At the LAK level, NaLiTaNbS$_6$ (space group R3, no. 146) (remark: doubtful: it includes the strain energy of another functional's geometry) shows an energy of mixing from Li2TaNbS6 and Na2TaNbS6 in the R3 structure of 6.400 meV/atom.